At the r2SCAN level, Bi on Ga's site in beta-Ga2O3 (C2/m) (octahedral Ga site, neutral) shows a Bi–O distance (5th to 6th nearest O atoms) of 2.37 Å and a bond-stretching force constant k between Bi and its 5th through 6th closest O atoms of 3.0 eV/Å².